Simulation summary

r²SCAN+rVV10 predicts that the reaction [C4H11O3P]* + Ru(tmm)(CO)3 → [C4H11O3P]Ru(tmm)(CO)2* + CO (Ru(tmm)(CO)3 = tricarbonyl(trimethylenemethane)ruthenium) at a full inhibitor layer of butylphosphonic acid (bound by BuPO3H2 → PC4H10O3* + ½ H2; 5.4 per nm²), less one molecule per cell, on bare tungsten(110) (simulation cell cross-section 1.48 nm²) (remark: not checked against measurements; a structure isn't fully relaxed; from a constrained structure, not a true saddle; the reference layer relaxed to a lower form) has a transition-state energy (relative to the separated reactants) of 3.82 eV and an activation barrier (from the adsorbed state) of 4.29 eV. r²SCAN+rVV10 gives the reaction Mo(CO)6 → Mo(CO)5* + CO at a full inhibitor layer of acetic acid (bound by AcOH + NH2* → C2H3O2* + NH3; 4.3 per nm²), less one molecule per cell, on a-Si₃N₄ with 4.3 NH₂/nm² and 4.3 NH/nm² (simulation cell cross-section 1.16 nm²) (remark: not checked against measurements; its edge-sharing tetrahedra may be unusually reactive; one patch of a glass that a learned potential made; the slab has a lower form) a transition-state energy (relative to the separated reactants) of 0.56 eV, an activation barrier (from the adsorbed state) of 1.19 eV, a shift of the transition-state energy by the inhibitor (inhibited less uninhibited surface, each at its best site) of 0.02 eV, a reaction energy (from the separated reactants to the adsorbed products) of 0.19 eV and a reaction energy (from the separated reactants to the separated products) of 0.36 eV. rev-vdW-DF2//r²SCAN+rVV10 predicts that the reaction Ru(EtCp)(dmpd) → Ru(dmpd)* + EtCp* (Ru(EtCp)(dmpd) = (2,4-dimethylpentadienyl)(ethylcyclopentadienyl)ruthenium) at a full inhibitor layer of butylphosphonic acid (bound by BuPO3H2 → PC4H10O3* + ½ H2; 5.6 per nm²) on clean TiN(100) surface (simulation cell cross-section 1.78 nm²) (remark: not checked against measurements; a surface atom is drawn up, over an unknown barrier; from a constrained structure, not a true saddle; its electronic state is in doubt) has a transition-state energy (relative to the separated reactants) of 11.04 eV, an activation barrier (from the adsorbed state) of 11.45 eV and a shift of the transition-state energy by the inhibitor (inhibited less uninhibited surface, each at its best site) of 10.42 eV. ωB97M-V//r²SCAN+rVV10 gives the reaction O-H* + Ru(tmm)(CO)3 → O-Ru(CO)3(tmm·H)* (Ru(tmm)(CO)3 = tricarbonyl(trimethylenemethane)ruthenium) at a full inhibitor layer of bis(dimethylamino)dimethylsilane (bound by SiMe2(NMe2)2 + H* → SiC4H12N* + C2H7N; 2.3 per nm²), less one molecule per cell, on monoclinic ZrO₂(1̄11), hydroxylated (4.5 bridging OH per nm²) (simulation cell cross-section 1.33 nm²) (remark: not checked against measurements) a transition-state energy (relative to the separated reactants) of 0.55 eV, an activation barrier (from the adsorbed state) of 1.63 eV, a shift of the transition-state energy by the inhibitor (inhibited less uninhibited surface, each at its best site) of 0.11 eV and a reaction energy (from the separated reactants to the adsorbed products) of -0.25 eV. r²SCAN on r²SCAN+rVV10 geometries predicts that the reaction Hf-O + CH3OH → Hf-OCH3 + H-O of one molecule with one Hf-O bond in a-HfO₂ (one site picked for a low TS, d(Hf–O) = 2.4 Å, CN(attacked Hf) = 6 O, CN(leaving O) = 4 Hf, ∠Hf–O–Hf = 88°, 122°, 132° to the bond) (remark: barely checked against measurements; a learned potential made the glass; other bonds change too; probably about 0.2 eV too low, to judge by coupled cluster on molecules; the search is unsure in glasses with a metal; the attacked bond doesn't fully break) has a transition-state energy (relative to the free gas and the empty glass) of 1.27 eV and an activation barrier (from the molecule's lowest state beside the bond) of 0.89 eV. r²SCAN+rVV10 predicts that the reaction O-H* + HfCl4 → O-HfCl3* + HCl at a full inhibitor layer of bis(dimethylamino)dimethylsilane (bound by SiMe2(NMe2)2 + H* → SiC4H12N* + C2H7N; 2.1 per nm²) on amorphous SiO₂ with 4.1 OH/nm² (simulation cell cross-section 1.45 nm²) (remark: not checked against measurements; one patch of a glass that a learned potential made; the slab has a lower form; the top may be a constrained point on the way into the layer) has a transition-state energy (relative to the separated reactants) of -0.57 eV and a shift of the transition-state energy by the inhibitor (inhibited less uninhibited surface, each at its best site) of 0.16 eV. r²SCAN on r²SCAN+rVV10 geometries predicts that the reaction Al-O + NH3 → Al-NH2 + H-O of one molecule with one Al-O bond in a-Zr₂Al₂O₇ (for a representative 1.96 Å bond between the Al under attack (bound to 5 O) and the leaving-group O (bound to 1 Al and 2 Zr, at 102° and 139° to the bond)) (remark: barely checked against measurements; a learned potential made the glass; other bonds change too; probably about 0.2 eV too low, to judge by coupled cluster on molecules; the search is unsure in glasses with a metal; the attacked bond doesn't fully break) has a transition-state energy (relative to the free gas and the empty glass) of 2.73 eV and an activation barrier (from the molecule's lowest state beside the bond) of 1.27 eV. r²SCAN+rVV10 gives the reaction Mo(CO)6 → Mo(CO)5* + CO at a full inhibitor layer of pivalic acid (bound by tBuCOOH + OH* → C5H9O2* + H2O; 3.6 per nm²), less one molecule per cell, on amorphous Al₂O₃ with 7.2 OH/nm² (simulation cell cross-section 1.11 nm²) (remark: not checked against measurements; one patch of a glass that a learned potential made; the slab has a lower form) a transition-state energy (relative to the separated reactants) of 1.43 eV, an activation barrier (from the adsorbed state) of 1.95 eV, a reaction energy (from the separated reactants to the adsorbed products) of 1.33 eV and a reaction energy (from the separated reactants to the separated products) of 1.17 eV. rev-vdW-DF2//r²SCAN+rVV10 gives the reaction [C2H5O]* + HfCl4 → Cl* + [C2H5O]HfCl3* at a full inhibitor layer of ethanol (bound by EtOH → C2H5O* + ½ H2; 5.7 per nm²), less one molecule per cell, on bare Ru(0001) (1.57 nm² cell) (remark: not checked against measurements; an unconfirmed saddle) a transition-state energy (relative to the separated reactants) of -2.42 eV. rev-vdW-DF2//r²SCAN+rVV10 predicts that the ligand transfer F* + AlCl(CH3)2 → Cl* + AlF(CH3)2, which hands Cl to a top Hf atom (originally bonded to 6 F) on amorphous HfF₄ (1.39 nm^2 surface supercell) (remark: r2SCAN+rVV10 missed its lab check on barriers; a barrierless path may exist; a lower path may exist; much of the barrier may be the way back from a partly reacted state; one site of one small amorphous model) has a transition-state energy (relative to the separated reactants) of -0.65 eV and a reverse barrier (from the adsorbed products) of 0.60 eV. r²SCAN+rVV10 predicts that the reaction C=C + H2O → C(OH)-CH of one molecule with one C=C bond in hydrogenated amorphous carbon (a-C:H, 36 at.% H, C₉₆H₅₄ cell) (at one 1.34 Å bond picked as typical, with the attacked C bonded to 1 H and 2 C, and the double bond's other C to 1 H and 2 C at angles of 119° and 121° to the bond) (remark: barely checked against measurements; the glass is a bond-switching model; probably about 0.2 eV too low, to judge by coupled cluster on molecules) has a transition-state energy (relative to the free gas and the empty glass) of 2.57 eV and an activation barrier (from the molecule's lowest state beside the bond) of 2.52 eV. PBE0-D3(BJ) on r²SCAN+rVV10 geometries predicts that the reaction Ti-O + NH3 → Ti-NH2 + H-O of one molecule with one Ti-O bond in a-TiO₂ (one typical bond, r = 1.92 Å, θ(Ti–O–Ti) = 97°/155° to it, nearest neighbors of attacked Ti: 6 O, of leaving O: 3 Ti) (remark: barely checked against measurements; a learned potential made the glass; other bonds change too; probably about 0.2 eV too low, to judge by coupled cluster on molecules; the search is unsure in glasses with a metal; the attacked bond doesn't fully break) has a transition-state energy (relative to the free gas and the empty glass) of 1.98 eV and an activation barrier (from the molecule's lowest state beside the bond) of 0.44 eV. rev-vdW-DF2//r²SCAN+rVV10 predicts that the reaction Hf(NMe2)4 → Hf(NMe2)3* + NMe2* (Hf(NMe2)4 = tetrakis(dimethylamido)hafnium) at a full inhibitor layer of 1-hexyne (bound by BuCCH → C6H9* + ½ H2; 6.1 per nm²) on bare copper(111) (simulation cell cross-section 1.48 nm²) (remark: not checked against measurements; a surface atom is drawn up, over an unknown barrier; from a constrained structure, not a true saddle; its electronic state is in doubt) has a transition-state energy (relative to the separated reactants) of 3.58 eV and an activation barrier (from the adsorbed state) of 3.98 eV. optB88-vdW//r²SCAN+rVV10 predicts that the reaction MoO2Cl2 → MoOCl2* + O* at a full inhibitor layer of ethanol (bound by EtOH → C2H5O* + H*; 5.1 per nm²) on bare C54-TiSi2(001) (1.57 nm² cell) (remark: not checked against measurements; from a constrained structure, not a true saddle; the inhibitors move aside, over an unknown barrier; the slab has a lower form; the top may be a constrained point on the way into the layer) has a transition-state energy (relative to the separated reactants) of -0.26 eV and a shift of the transition-state energy by the inhibitor (inhibited less uninhibited surface, each at its best site) of 4.69 eV. r²SCAN on r²SCAN+rVV10 geometries gives the reaction Si-O + H2O → Si-OH + H-O of one molecule with one Si-O bond in OSG (SiCOH) with two methyl groups per three Si atoms (modeled as Si₂₇C₁₈O₄₅H₅₄) (one 1.64 Å bond chosen for a low-energy final state, first coordination shell 3 O + 1 C around the attacked Si and 2 Si around the leaving O, whose bond angle is 140°) (remark: barely checked against measurements; the glass is a bond-switching model; probably about 0.2 eV too low, to judge by coupled cluster on molecules) a transition-state energy (relative to the free gas and the empty glass) of 1.45 eV and an activation barrier (from the molecule's lowest state beside the bond) of 1.69 eV. optB88-vdW//r²SCAN+rVV10 predicts that the reaction [C4H9O3P]H* + HfCl4 → [C4H9O3P]HfCl3* + HCl at a full inhibitor layer of butylphosphonic acid (bound by BuPO3H2 + OH* → PC4H10O3* + H2O; 3.4 per nm²), less one molecule per cell, on amorphous MoO₃ with an OH density of 4.1 nm⁻², as a model of native Mo oxide (simulation cell cross-section 1.46 nm²) (remark: not checked against measurements; a structure isn't fully relaxed; from a constrained structure, not a true saddle; one patch of a glass that a learned potential made; the reference layer relaxed to a lower form) has a transition-state energy (relative to the separated reactants) of -0.81 eV and an activation barrier (from the adsorbed state) of 0.52 eV. optB88-vdW//r²SCAN+rVV10 predicts that the reaction [C4H7O]* + HfCl4 → Cl* + [C4H7O]HfCl3* at a full inhibitor layer of butanal (bound by butanal → C4H7O* + ½ H2; 5.9 per nm²) on bare molybdenum(110) (simulation cell cross-section 1.54 nm²) (remark: not checked against measurements; a higher saddle may lie on the way; an unconfirmed saddle) has a transition-state energy (relative to the separated reactants) of 1.06 eV and an activation barrier (from the adsorbed state) of 1.67 eV. r²SCAN on r²SCAN+rVV10 geometries gives the reaction B-C + NH3 → B-NH2 + H-C of one molecule with one B-C bond in SiBCN (amorphous, 8 at% H, model formula Si₂₈B₂₄N₅₄C₈H₁₀) (average of 3 typical bonds) (remark: barely checked against measurements; the glass is a bond-switching model; this glass's gap and easiest reactions may be those of defects; probably about 0.2 eV too low, to judge by coupled cluster on molecules) a transition-state energy (relative to the free gas and the empty glass) of 2.08 eV. r²SCAN+rVV10 gives the reaction [C4H9O3P]H* + Hf(NMe2)4 → [C4H9O3P]Hf(NMe2)3* + HNMe2 (Hf(NMe2)4 = tetrakis(dimethylamido)hafnium) at a full inhibitor layer of butylphosphonic acid (bound by BuPO3H2 + H* → PC4H10O3* + H2; 5.1 per nm²) on Si(100)-2×1:H, with a single H on every dimer atom (simulation cell cross-section 1.18 nm²) (remark: not checked against measurements; from a constrained structure, not a true saddle) a transition-state energy (relative to the separated reactants) of 3.43 eV and an activation barrier (from the adsorbed state) of 4.17 eV. r²SCAN+rVV10 gives the reaction Ru(tmm)(CO)3 → Ru(tmm)(CO)2* + CO* (Ru(tmm)(CO)3 = tricarbonyl(trimethylenemethane)ruthenium) at a full inhibitor layer of bis(dimethylamino)dimethylsilane (bound by SiMe2(NMe2)2 → SiC6H17N2* + ½ H2; 0.7 per nm²) on bare cobalt(0001) (simulation cell cross-section 1.47 nm²) (remark: not checked against measurements; from a constrained structure, not a true saddle) a transition-state energy (relative to the separated reactants) of -2.48 eV and a shift of the transition-state energy by the inhibitor (inhibited less uninhibited surface, each at its best site) of 0.19 eV. r²SCAN+rVV10 predicts that the reaction Si-H + NH3 → Si-NH2 + H2 of one molecule with one Si-H bond in hydrogenated a-SiCN containing 39 atom % H (Si₃₆N₂₂C₂₈H₅₄ supercell) (lowest identified by screening such bonds) (remark: barely checked against measurements; the glass is a bond-switching model; probably about 0.2 eV too low, to judge by coupled cluster on molecules) has a transition-state energy (relative to the free gas and the empty glass) of 0.84 eV. rev-vdW-DF2//r²SCAN+rVV10 predicts that the reaction O-H* + HfCpCl3 → O-Hf(C5H5)Cl2* + HCl (HfCpCl3 = trichloro(cyclopentadienyl)hafnium) on amorphous Ta₂O₅ with 4.7 OH/nm² (simulation cell cross-section 1.27 nm²) (remark: r2SCAN+rVV10 missed its lab check on barriers; one patch of a glass that a learned potential made; other bonds change too; the slab has a lower form) has a transition-state energy (relative to the separated reactants) of -0.87 eV. r²SCAN on r²SCAN+rVV10 geometries predicts that the reaction Si-F + H2O → Si-OH + HF of one molecule with one Si-F bond in fluorine-doped silicate glass (SiOF) with 7 at% F (Si₃₆F₈O₆₈ supercell) (lowest identified by screening such bonds) (remark: barely checked against measurements; the glass is a bond-switching model; probably about 0.2 eV too low, to judge by coupled cluster on molecules) has a transition-state energy (relative to the free gas and the empty glass) of 0.82 eV. HSE06-D3(BJ)//r²SCAN+rVV10 with a ωB97M-V cluster correction predicts that the reaction SiH4 → SiH3* + H* on Ge(100)-2×1:H, with a single H on every dimer atom (simulation cell cross-section 1.28 nm²) (remark: r2SCAN+rVV10 missed its lab check on barriers) has a transition-state energy (relative to the separated reactants) of 1.78 eV. r²SCAN+rVV10 predicts that the reaction Mo(C6H6)2 → C12H11Mo* + H* (by C-H scission) on Cu₂O(100) with 5.6×10¹⁴ cm⁻² bridging OH (copper native oxide model) (simulation cell cross-section 1.43 nm²) (remark: this method missed its lab check on barriers; a lower path may exist; a structure isn't fully relaxed) has a transition-state energy (relative to the separated reactants) of 0.67 eV. rev-vdW-DF2//r²SCAN+rVV10 predicts that the reaction N-H* + Hf(NO3)4 → N-Hf(NO3)3* + HNO3 on NH₂/NH₃-terminated AlN(0001), with NH₂ on 3/4 and NH₃ on 1/4 of the topmost Al atoms (simulation cell cross-section 1.00 nm²) (remark: r2SCAN+rVV10 missed its lab check on barriers; a higher saddle may lie on the way; the polar slab has an unscreened field) has a transition-state energy (relative to the separated reactants) of 1.16 eV. PBE0-D3(BJ) on r²SCAN+rVV10 geometries gives the reaction As-As + H2O → As-OH + H-As of one molecule with one As-As bond in a-As₂Se₃ (average of 3 typical bonds) (remark: barely checked against measurements; a learned potential made the glass; probably about 0.2 eV too low, to judge by coupled cluster on molecules; many such bonds gave no path; at some sites the attacked bond doesn't fully break; at some sites a higher saddle may lie on the way) a transition-state energy (relative to the free gas and the empty glass) of 2.02 eV and an activation barrier (from the molecule's lowest state beside the bond) of 2.45 eV. r²SCAN+rVV10 predicts that the reaction Si-O + NH3 → Si-NH2 + H-O of one molecule with one Si-O bond in amorphous organosilicate dielectric (SiCOH) with a CH₂ bridge fraction of 0.25 (model composition Si₃₂C₁₆O₄₈H₃₂) (average of 3 typical bonds) (remark: barely checked against measurements; the glass is a bond-switching model; probably about 0.2 eV too low, to judge by coupled cluster on molecules) has a transition-state energy (relative to the free gas and the empty glass) of 1.99 eV and an activation barrier (from the molecule's lowest state beside the bond) of 2.19 eV.